Computed values

At the r2SCAN (VASP) level, Cd substituting for Ag at an intrinsic stacking fault (ISF) on (111) in Ag (Fm-3m, no. 225) shows a QTAIM charge of Cd in the site adjacent to the fault plane of 0.3 e, a minimum Cd–Ag separation for the site nearest the fault plane of 2.916 Å, an off-center displacement of Cd at the site closest to the fault plane of 0.00 Å, a Bader charge of Cd far from the fault of 0.3 e, a smallest cadmium–silver separation well away from the fault of 2.919 Å and a distance of the Cd atom from its ideal site in the bulk-like region far from the fault of 0.00 Å.